First-principles data

compound  space group  system  method  Bader charge of Au in the lowest-energy configuration [e]  m_Au, lowest-energy state [μB]  ground-state relaxation volume [Å³]  shortest Au–Si interatomic distance in the most stable configuration [Å]  shortest Au–Ru interatomic distance in the most stable configuration [Å]
RuSi  Pm-3m  Au migration by the vacancy mechanism, on Ru's site, paired with a vacancy of Ru  r²SCAN  -0.94  0  2.3  2.61  2.89